{"formula": "single Li adatom on free-standing monolayer h-BN with one B monovacancy under 2% biaxial tensile strain", "xc": "rev-vdW-DF2 on r2SCAN+rVV10 geometries", "remark": "not checked against measurements; leaving the opening costs more", "penetration barrier through the sheet from the landing site [eV]": 1.33}
{"formula": "the aqueous cleavage of the Si-O bond of Si(OH)2-O in the ring Si(OH)2O(Si(OH)2O)3 (a cluster model of SiO2) by HF with H3O⁺", "case": "3 further explicit waters, etchant at 1 mol/L, its parts already together, associative path", "xc": "ωB97M-V/SMD//B3LYP-D4", "remark": "this method missed its lab check", "G(product complex) − G(separated reactants) at 25 °C [kJ/mol]": -4.3}